Relaxed structures from a DFT study of randomly placed I atoms on Rh sites in Rh (Fm-3m); 5.8 per 100 lattice sites

They can include metastable forms, forms that only their symmetry keeps from distorting, and reference structures, such as a clean host or a free molecule. Many lattices were held, and may come from another functional. Learned potentials proposed many of the starting structures, and made any amorphous part.

A periodic cell (12 I and 196 Rh atoms), relaxed in PBEsol with the lattice free:
208
Lattice="3.8259 -9.5422 9.5544 3.8049 -7.6374 -11.4606 13.3628 5.7288 0.0147" pbc="T T T"
Rh 5.658 -7.655 -9.594
Rh 7.598 -5.778 -9.618
Rh 9.591 -3.881 -9.617
Rh 11.473 -5.742 -9.548
Rh 13.367 -3.874 -9.509
Rh 17.16 -3.828 -9.531
Rh 15.319 -1.925 -9.482
Rh 9.471 -9.521 -7.703
Rh 11.509 -7.652 -7.691
Rh 7.547 -7.626 -7.712
Rh 5.625 -5.777 -7.692
Rh 9.592 -5.75 -7.669
Rh 15.252 -3.856 -7.66
Rh 5.701 -9.543 -7.641
Rh 3.802 -7.666 -7.635
Rh 13.383 -5.758 -7.622
Rh 17.157 -5.744 -7.638
Rh 11.502 -3.873 -7.644
Rh 13.37 -1.919 -7.634
Rh 15.286 0.001 -7.602
I 7.524 -4.072 -7.539
Rh 5.701 -11.525 -5.805
Rh 7.598 -9.585 -5.768
Rh 5.697 -7.63 -5.766
Rh 17.187 -7.613 -5.753
Rh 17.14 -3.836 -5.778
Rh 15.263 -1.966 -5.767
Rh 9.498 -11.464 -5.69
Rh 11.463 -9.526 -5.707
I 9.524 -7.651 -5.719
Rh 13.356 -7.624 -5.732
Rh 7.592 -5.775 -5.652
Rh 3.83 -5.738 -5.75
Rh 11.513 -5.684 -5.719
Rh 15.266 -5.728 -5.721
Rh 5.648 -3.788 -5.675
Rh 13.393 -3.83 -5.718
Rh 13.362 0.012 -5.73
Rh 9.584 -3.859 -5.634
Rh 7.603 -1.876 -5.64
Rh 11.553 -1.942 -5.646
Rh 17.186 -9.473 -3.867
Rh 9.529 -13.408 -3.832
Rh 7.624 -11.511 -3.837
Rh 11.405 -11.464 -3.785
Rh 15.345 -11.46 -3.796
I 5.736 -9.578 -3.819
Rh 9.506 -9.568 -3.782
Rh 13.354 -9.479 -3.79
Rh 3.815 -7.655 -3.809
Rh 11.459 -7.585 -3.805
Rh 15.254 -7.623 -3.816
Rh 19.095 -7.635 -3.842
Rh 17.15 -5.763 -3.828
Rh 5.705 -5.734 -3.801
Rh 13.37 -5.714 -3.813
Rh 3.819 -3.768 -3.793
Rh 7.618 -3.836 -3.824
Rh 11.472 -3.84 -3.771
Rh 15.287 -3.829 -3.834
Rh 13.362 -1.964 -3.77
Rh 5.666 -1.87 -3.829
Rh 9.591 -1.904 -3.833
Rh 11.475 0.011 -3.81
I 15.252 0.02 -3.812
Rh 7.621 0.053 -3.825
Rh 13.327 1.972 -3.804
Rh 7.609 -7.607 -3.731
Rh 9.556 -5.684 -3.724
Rh 11.436 -13.436 -1.955
Rh 13.409 -11.469 -1.953
Rh 11.442 -9.464 -1.96
Rh 9.502 -15.286 -1.919
Rh 7.609 -13.378 -1.934
Rh 15.261 -13.43 -1.92
Rh 5.739 -11.502 -1.867
Rh 9.432 -11.486 -1.948
I 17.263 -11.453 -1.861
Rh 15.244 -9.508 -1.944
Rh 19.124 -9.499 -1.911
Rh 9.536 -7.605 -1.893
Rh 13.321 -7.564 -1.93
Rh 17.227 -7.635 -1.939
Rh 3.871 -5.738 -1.894
Rh 7.62 -5.702 -1.874
Rh 11.467 -5.73 -1.886
Rh 15.278 -5.682 -1.935
Rh 5.685 -3.836 -1.896
Rh 9.59 -3.835 -1.867
Rh 13.354 -3.834 -1.883
Rh 1.898 -3.692 -1.919
Rh 15.276 -2.039 -1.873
Rh 3.814 -1.877 -1.907
I 7.648 -1.911 -1.89
Rh 11.452 -1.912 -1.899
Rh 9.612 0.05 -1.907
Rh 13.274 -0.004 -1.892
Rh 5.674 0.054 -1.912
Rh 11.474 1.94 -1.906
Rh 13.343 3.84 -1.908
Rh 7.655 -9.534 -1.846
Rh 5.718 -7.598 -1.828
Rh 17.164 -3.839 -1.845
I 11.336 -11.369 -0.256
Rh 7.597 -15.288 -0.008
Rh 9.429 -13.391 -0.033
Rh 7.623 -11.449 0.019
Rh 15.282 -11.448 -0.016
Rh 5.755 -9.549 0.016
Rh 9.51 -9.476 0.044
Rh 13.349 -9.477 -0.008
Rh 3.853 -7.693 0.022
Rh 7.615 -7.623 0.003
Rh 11.452 -7.613 0.028
I 15.314 -7.601 -0.012
Rh 19.098 -7.635 0.049
Rh 5.714 -5.719 0.031
Rh 9.554 -5.726 0.018
Rh 13.327 -5.692 0.035
Rh 17.234 -5.69 0.04
Rh 3.807 -3.774 -0.017
Rh 11.454 -3.826 0.011
Rh 13.324 -1.961 0.02
Rh 1.885 -1.891 0.008
Rh 5.683 -1.879 0.025
Rh 9.617 -1.903 0.043
Rh 3.79 -0.009 -0.02
Rh 11.463 0.004 0.033
I 15.242 0.002 0.023
Rh 7.646 0.054 0.013
Rh 5.705 1.86 0.007
Rh 9.566 1.911 0.001
Rh 13.342 1.94 0.013
Rh 11.475 3.799 0.005
Rh 17.253 -9.522 0.063
Rh 7.64 -3.846 0.057
Rh 15.261 -3.844 0.064
Rh 5.642 -3.829 1.834
Rh 7.655 -1.852 1.845
Rh 7.627 -13.356 1.921
Rh 5.752 -11.414 1.916
Rh 7.619 -9.514 1.93
Rh 5.722 -7.652 1.926
Rh 9.533 -7.62 1.919
Rh 7.636 -5.791 1.888
Rh 3.831 -5.75 1.943
Rh 11.459 -5.725 1.94
Rh 9.6 -3.821 1.895
Rh 13.374 -3.827 1.93
Rh 17.195 -3.817 1.945
Rh 3.771 -1.894 1.903
Rh 11.482 -1.918 1.941
Rh 5.72 0.005 1.898
Rh 9.587 0.023 1.879
Rh 11.465 1.908 1.918
Rh 9.472 -11.417 1.957
Rh 11.413 -9.466 1.97
Rh 15.338 -9.474 1.955
Rh 13.325 -7.61 1.977
Rh 17.265 -7.591 1.999
Rh 15.282 -5.683 1.983
Rh 1.902 -3.776 1.955
Rh 15.27 -1.966 1.975
Rh 13.327 -0.007 1.961
I 13.595 -11.333 2.062
I 7.46 -3.792 3.673
Rh 5.762 -13.298 3.813
Rh 7.615 -11.415 3.828
Rh 5.723 -9.535 3.83
Rh 9.528 -9.527 3.836
Rh 3.806 -7.66 3.82
Rh 7.632 -7.63 3.83
Rh 15.297 -7.601 3.84
Rh 5.683 -5.786 3.841
Rh 9.559 -5.778 3.81
Rh 13.38 -5.722 3.844
Rh 17.19 -5.701 3.844
Rh 3.81 -3.835 3.812
Rh 11.494 -3.813 3.791
Rh 13.359 -1.905 3.833
Rh 9.594 -1.839 3.789
Rh 11.456 0.02 3.836
Rh 15.277 -0.028 3.798
Rh 13.37 -9.469 3.902
Rh 11.452 -7.613 3.852
Rh 15.274 -3.815 3.873
Rh 5.73 -11.416 5.717
Rh 7.62 -9.523 5.734
Rh 5.701 -7.662 5.732
Rh 9.542 -7.63 5.732
Rh 13.409 -7.637 5.747
Rh 11.51 -5.782 5.733
Rh 3.812 -5.749 5.718
Rh 15.271 -5.696 5.735
Rh 13.371 -3.807 5.739
Rh 17.198 -3.807 5.736
Rh 11.503 -1.852 5.726
Rh 15.273 -1.902 5.72
Rh 7.597 -5.807 5.763
I 9.695 -3.849 5.903
Rh 5.705 -9.548 7.641
Rh 7.6 -7.666 7.637
Rh 11.476 -7.66 7.644
Rh 3.82 -7.636 7.625
Rh 13.384 -5.781 7.613
Rh 15.308 -3.797 7.603
Rh 9.542 -5.806 7.678
Rh 17.171 -3.812 9.553

A periodic cell (12 I and 196 Rh atoms), relaxed in PBEsol with the lattice free:
208
Lattice="3.8174 -7.6285 -11.4544 -11.4778 3.8085 -7.6408 7.6515 11.4417 -3.8118" pbc="T T T"
Rh 0.018 7.606 -22.834
Rh -1.809 3.821 -21.016
Rh 0.038 5.709 -20.961
I -4.002 3.851 -19.21
Rh -1.838 1.831 -19.098
Rh 0.06 3.82 -19.12
Rh 1.934 5.732 -19.103
Rh -1.857 5.787 -19.093
Rh 0.035 7.618 -19.111
Rh -5.707 -1.922 -19.01
Rh -3.732 -0.026 -19.032
Rh -5.712 -3.822 -17.167
Rh -7.642 -1.909 -17.155
Rh -3.782 -1.893 -17.167
Rh -5.739 -0.033 -17.152
Rh -1.877 0.003 -17.155
Rh 0.059 1.852 -17.185
Rh 3.733 1.922 -17.239
Rh 1.906 3.826 -17.179
Rh 5.682 3.863 -17.196
Rh 3.81 5.706 -17.179
Rh 0.06 5.791 -17.172
Rh -1.942 7.601 -17.162
Rh 1.997 7.599 -17.159
I 0.002 9.526 -17.203
Rh -3.819 1.836 -17.126
Rh -3.851 5.794 -17.143
I -1.73 3.802 -17.02
Rh -3.805 -3.826 -15.276
Rh -5.672 -1.922 -15.304
Rh -1.953 -1.874 -15.266
Rh 1.88 -1.897 -15.294
Rh -7.646 0.002 -15.287
Rh -3.821 -0.005 -15.25
Rh -0.019 -0.017 -15.278
Rh 3.724 -0.041 -15.297
Rh -5.712 1.888 -15.251
Rh 1.888 1.9 -15.268
Rh 3.752 3.876 -15.274
Rh -5.723 5.738 -15.266
Rh -3.819 7.638 -15.262
I -0.035 -3.814 -15.238
Rh -1.905 1.855 -15.203
Rh -3.838 3.817 -15.206
Rh 0.075 3.825 -15.185
Rh 7.654 3.873 -15.221
Rh 1.905 5.746 -15.239
Rh 5.714 5.716 -15.247
Rh -1.908 5.775 -15.209
Rh 0.018 7.602 -15.208
Rh 3.811 7.613 -15.23
Rh -1.951 9.525 -15.232
Rh 1.967 9.522 -15.227
I 5.537 1.908 -15.113
Rh 3.724 -1.931 -13.377
Rh 5.685 -0.065 -13.427
Rh -5.659 0.013 -13.352
Rh 1.81 0.001 -13.392
Rh -7.599 1.838 -13.36
Rh -3.79 1.907 -13.36
Rh 7.713 1.971 -13.354
Rh -5.734 3.819 -13.361
Rh -1.92 3.813 -13.357
Rh -3.8 5.715 -13.352
Rh -5.643 7.608 -13.376
Rh 5.701 7.621 -13.352
Rh -3.821 9.493 -13.352
Rh 0.008 9.534 -13.367
Rh -0.039 -5.781 -13.319
Rh -1.979 -3.828 -13.311
Rh 1.875 -3.8 -13.309
Rh -3.827 -1.91 -13.349
Rh -0.047 -1.863 -13.299
Rh -1.915 -0.018 -13.322
Rh -0.002 1.902 -13.34
Rh 3.71 1.948 -13.305
Rh 1.898 3.835 -13.323
Rh 9.572 3.839 -13.346
Rh 5.72 3.885 -13.309
Rh -0.001 5.722 -13.324
Rh 3.802 5.724 -13.333
Rh 7.589 5.741 -13.334
Rh -1.907 7.642 -13.34
Rh 1.917 7.625 -13.344
Rh 3.843 9.514 -13.341
Rh -1.961 11.383 -13.345
Rh -7.643 -0.022 -11.454
Rh -9.606 1.855 -11.469
Rh -5.67 1.904 -11.494
Rh -1.921 1.908 -11.452
Rh -7.589 3.847 -11.479
Rh -3.808 3.816 -11.468
Rh -0.037 3.827 -11.458
Rh -5.695 5.713 -11.462
Rh -1.905 5.716 -11.46
Rh 9.502 5.728 -11.484
Rh -3.798 7.609 -11.451
Rh 0 7.627 -11.466
Rh 7.623 7.615 -11.468
Rh -1.901 9.522 -11.456
Rh 1.899 9.524 -11.457
Rh 1.87 -5.707 -11.359
Rh -0.055 -3.835 -11.441
Rh 5.737 -1.99 -11.362
Rh -1.932 -1.917 -11.439
Rh 1.825 -1.949 -11.423
Rh -3.808 -0.005 -11.444
Rh -0.022 0.015 -11.419
I 3.773 -0.013 -11.399
Rh 1.823 1.954 -11.419
Rh 5.726 2.037 -11.437
Rh 3.779 3.835 -11.428
Rh 7.668 3.838 -11.441
Rh 1.892 5.721 -11.443
Rh 5.72 5.729 -11.429
Rh 3.8 7.62 -11.448
Rh -5.617 9.524 -11.416
Rh -3.774 11.439 -11.441
Rh -0.005 11.398 -11.429
Rh -1.928 13.343 -11.41
Rh 3.779 -3.804 -11.348
Rh -5.697 -0.045 -9.554
Rh -1.943 -0.007 -9.565
I -7.634 1.92 -9.558
Rh -3.834 1.904 -9.553
Rh -1.928 3.807 -9.556
Rh 1.877 3.833 -9.555
Rh -3.794 5.725 -9.558
Rh -0.037 5.718 -9.584
Rh 3.813 5.705 -9.563
Rh 7.665 5.726 -9.554
Rh -5.687 7.584 -9.559
Rh -1.912 7.613 -9.572
Rh 1.878 7.624 -9.578
Rh 5.715 7.598 -9.573
Rh -7.502 9.536 -9.573
Rh -0.027 9.508 -9.567
Rh 3.798 9.544 -9.58
Rh -1.886 11.431 -9.56
Rh 1.884 11.431 -9.569
Rh 0.003 13.341 -9.559
Rh 1.869 -3.821 -9.524
Rh -0.039 -1.926 -9.543
Rh 3.817 -1.919 -9.475
Rh 1.837 -0.004 -9.484
Rh -0.043 1.907 -9.549
Rh 3.819 1.943 -9.516
Rh -9.559 3.832 -9.547
Rh -5.647 3.847 -9.55
Rh 5.728 3.85 -9.53
Rh -7.596 5.667 -9.534
Rh -3.777 9.519 -9.526
Rh 5.78 0.021 -9.432
Rh 3.795 7.606 -7.764
Rh -1.949 -1.931 -7.659
Rh 1.883 -1.949 -7.663
Rh -3.843 -0.038 -7.668
Rh -0.082 -0.008 -7.672
Rh 3.846 0.004 -7.652
Rh -1.937 1.895 -7.675
Rh 1.882 1.943 -7.683
Rh -0.021 3.803 -7.69
Rh 3.819 3.811 -7.665
Rh -1.922 5.72 -7.676
Rh 1.828 5.711 -7.717
Rh 5.789 5.736 -7.681
Rh -3.791 7.612 -7.664
Rh -0.034 7.625 -7.676
Rh -1.917 9.529 -7.671
Rh 1.832 9.544 -7.706
Rh 5.785 9.515 -7.718
Rh -0.033 11.431 -7.651
Rh 3.786 11.478 -7.701
Rh 1.864 13.309 -7.661
Rh -5.716 1.9 -7.632
Rh -7.644 3.845 -7.611
Rh -3.826 3.811 -7.648
Rh -5.717 5.718 -7.632
Rh 7.655 7.624 -7.645
I 3.915 9.449 -5.914
Rh -0.083 -1.971 -5.798
Rh -1.926 -0.022 -5.782
Rh -3.842 1.858 -5.827
Rh -0.076 1.923 -5.765
Rh 3.897 1.982 -5.764
Rh -5.761 3.805 -5.76
Rh -1.93 3.823 -5.831
Rh 1.844 3.761 -5.761
Rh -0.05 5.709 -5.789
Rh -3.824 5.753 -5.792
Rh -1.913 7.603 -5.758
Rh 1.792 7.624 -5.79
Rh 1.869 -3.778 -5.738
I 1.955 -0.021 -5.735
I 3.788 5.709 -5.74
Rh 5.88 7.625 -5.709
Rh 7.682 9.556 -5.711
Rh 5.69 11.395 -5.683
Rh -0.03 -0.052 -3.863
Rh -1.975 1.876 -3.906
Rh 1.916 1.933 -3.857
Rh -0.091 3.822 -3.924
Rh 1.834 5.737 -3.877
Rh 3.909 3.773 -3.849
Rh 3.916 7.621 -3.766
Rh 5.823 9.544 -3.74
I -0.183 1.804 -1.948
I 2.096 3.992 -1.911

A periodic cell (12 I and 196 Rh atoms), relaxed in PBEsol with the lattice free:
208
Lattice="0.0082 7.6301 11.4705 0.0032 -11.4468 7.648 15.2669 0.0021 0.0096" pbc="T T T"
Rh 0 0.006 0.01
Rh 3.867 -1.905 1.9
Rh 7.635 -1.896 1.905
I 11.398 -1.916 1.915
Rh 15.266 -1.903 1.917
Rh 1.922 0.004 1.897
Rh 5.729 -0.027 1.909
Rh 9.506 0.032 1.913
Rh 13.401 0.022 1.91
Rh 1.961 -1.906 3.742
Rh 13.357 -5.725 3.835
Rh 15.258 -3.868 3.762
Rh 3.838 -3.798 3.78
Rh 7.634 -3.794 3.787
Rh 5.74 -1.907 3.802
Rh 13.368 -1.911 3.83
Rh 0.013 0.05 3.778
Rh 3.849 -0.016 3.815
Rh 1.981 1.863 3.818
Rh 5.735 1.894 3.84
Rh 13.306 1.868 3.829
Rh 11.447 -3.839 3.874
Rh 9.496 -1.906 3.873
Rh 7.623 -0.016 3.855
Rh 11.43 0.016 3.881
Rh 9.529 1.854 3.888
Rh 5.695 -7.628 5.582
Rh 3.843 -5.728 5.572
Rh 1.916 -3.861 5.622
Rh 1.878 -7.644 5.661
Rh 9.588 -7.634 5.681
Rh 13.369 -7.642 5.708
Rh 11.421 -5.752 5.722
Rh 7.64 -5.673 5.675
Rh 15.253 -5.727 5.707
Rh 13.31 -3.858 5.716
Rh 5.764 -3.804 5.669
Rh 9.53 -3.823 5.701
Rh 3.84 -1.87 5.667
Rh 7.611 -1.913 5.732
Rh 11.453 -1.915 5.73
I 0.064 -1.825 5.698
Rh 1.98 0.048 5.741
Rh 5.731 0.001 5.702
Rh 13.299 0.035 5.738
Rh 3.863 1.914 5.744
Rh 7.622 1.914 5.74
Rh 9.537 -0.014 5.763
Rh 0.01 1.833 5.79
Rh 11.428 1.942 5.775
Rh 1.989 3.818 5.782
Rh 5.725 3.81 5.763
Rh 13.32 3.828 5.828
I 7.486 -7.651 7.466
Rh 5.722 -9.654 7.648
Rh 1.888 -9.579 7.626
Rh 9.548 -9.604 7.611
Rh 13.363 -9.545 7.631
Rh 15.255 -7.698 7.586
Rh 11.467 -7.642 7.586
Rh 1.882 -5.74 7.575
Rh 9.561 -5.657 7.619
Rh 13.313 -5.734 7.583
Rh 7.646 -3.807 7.648
Rh 11.449 -3.82 7.623
Rh 15.242 -3.755 7.57
Rh 9.534 -1.969 7.598
Rh 1.942 -1.884 7.649
Rh 5.763 -1.9 7.643
Rh 3.906 0.008 7.62
Rh 7.565 0.013 7.584
Rh 11.472 0.006 7.621
Rh 1.953 1.934 7.641
Rh 5.74 1.925 7.648
Rh 9.521 1.972 7.601
Rh 0.016 3.788 7.615
Rh 7.628 3.833 7.648
I 3.797 -7.623 7.657
Rh 5.75 -5.629 7.659
I 3.762 -3.78 7.663
Rh 13.288 -1.908 7.678
Rh 15.215 0.034 7.676
Rh 13.34 1.921 7.672
Rh 3.864 3.81 7.672
Rh 11.416 3.834 7.659
I 15.266 -5.572 9.4
I 9.391 0.009 9.402
Rh 11.471 -9.609 9.544
Rh 0.012 -9.531 9.51
Rh 13.29 -7.651 9.525
Rh 13.383 0.008 9.539
Rh 11.44 1.953 9.53
Rh 7.612 5.721 9.54
Rh 3.851 -9.613 9.602
Rh 7.598 -9.609 9.593
Rh 1.937 -7.648 9.597
Rh 7.622 -5.653 9.612
Rh 11.496 -5.672 9.561
Rh 5.764 -3.82 9.65
Rh 9.543 -3.819 9.571
Rh 13.329 -3.794 9.579
Rh 3.913 -1.881 9.649
Rh 7.599 -1.947 9.59
Rh 11.433 -1.948 9.559
Rh 15.22 -1.949 9.58
I 1.91 -0.009 9.571
Rh 5.743 0.016 9.586
Rh 3.904 1.933 9.577
Rh 7.585 1.969 9.574
Rh 15.244 1.979 9.582
Rh 1.974 3.767 9.564
Rh 9.529 3.826 9.561
Rh 13.328 3.818 9.562
Rh 5.729 3.855 9.561
I 0.039 5.704 9.557
Rh 3.828 5.722 9.565
Rh 11.454 5.714 9.57
Rh 5.749 -7.638 9.676
I 9.687 -7.624 9.733
Rh 3.848 -5.719 9.7
Rh 1.925 -3.777 9.655
Rh 11.44 3.783 11.446
Rh 9.496 5.728 11.423
Rh 3.83 -7.646 11.514
Rh 7.615 -7.629 11.542
Rh 11.521 -7.627 11.548
Rh 5.752 -5.72 11.526
Rh 9.549 -5.661 11.55
Rh 13.305 -5.684 11.537
Rh 3.858 -3.785 11.536
Rh 7.64 -3.817 11.534
Rh 11.434 -3.797 11.504
Rh 9.521 -1.985 11.522
Rh 13.391 -1.959 11.494
Rh 1.923 -1.938 11.549
Rh 5.751 -1.906 11.521
Rh 3.89 0.019 11.546
Rh 7.606 -0.001 11.53
Rh 15.234 -0.002 11.524
Rh 1.939 1.936 11.514
Rh 5.741 1.929 11.492
Rh 9.503 1.981 11.499
Rh 13.398 1.958 11.471
Rh 0.035 3.796 11.516
Rh 3.841 3.816 11.482
Rh 7.617 3.838 11.463
Rh 1.976 5.718 11.519
Rh 5.737 5.726 11.469
Rh 13.36 5.726 11.484
Rh 3.816 7.616 11.464
Rh 7.65 7.609 11.454
I 15.255 -7.791 11.644
Rh 1.993 -5.697 11.558
Rh 0.011 -3.802 11.564
I 11.602 -0.001 11.647
Rh 9.532 -7.608 13.382
Rh 3.875 -5.719 13.41
Rh 7.634 -5.722 13.416
Rh 11.429 -5.706 13.424
Rh 1.932 -3.825 13.418
Rh 5.747 -3.814 13.408
Rh 9.537 -3.81 13.442
Rh 13.363 -3.813 13.416
Rh 0.018 -1.894 13.401
Rh 3.834 -1.909 13.4
Rh 7.642 -1.912 13.404
Rh 1.92 -0.002 13.375
Rh 5.748 0.005 13.421
Rh 9.499 0.006 13.428
Rh 0.032 1.868 13.383
Rh 3.84 1.915 13.382
Rh 7.623 1.904 13.382
Rh 11.446 1.964 13.43
Rh 1.935 3.821 13.386
Rh 5.75 3.821 13.37
Rh 9.497 3.796 13.397
Rh 13.406 3.772 13.395
Rh 0.011 -5.684 13.455
Rh 11.447 -1.966 13.453
Rh 13.411 -0.005 13.488
Rh 3.81 -0.028 15.237
Rh 1.98 -5.723 15.268
Rh 5.734 -5.72 15.3
Rh 9.542 -5.715 15.307
Rh 13.314 -5.709 15.285
Rh 0.008 -3.765 15.282
Rh 3.84 -3.829 15.282
Rh 7.633 -3.836 15.291
Rh 11.45 -3.827 15.333
Rh 1.928 -1.917 15.286
Rh 5.734 -1.934 15.275
Rh 9.544 -1.924 15.304
Rh 13.36 -1.923 15.312
Rh 0.013 -0.015 15.291
Rh 7.648 0 15.279
Rh 11.465 -0.004 15.284
Rh 1.919 1.897 15.257
Rh 5.748 1.933 15.251
Rh 9.537 1.915 15.291
Rh 7.638 -1.968 17.143
Rh 3.84 -1.944 17.149
Rh 1.967 -3.792 17.196
Rh 5.727 -3.834 17.193
Rh 9.543 -3.839 17.189
Rh 13.326 -3.778 17.205
Rh 0.01 -1.938 17.172
Rh 11.446 -1.889 17.182
Rh 11.464 -3.787 19.069
